First-principles data

| Formula | Space group | Method | Mean atomic volume [Å^3/atom] |
|---|---|---|---|
| Cs2ScBr5 | Cmcm | r2SCAN+rVV10 | 38.8 |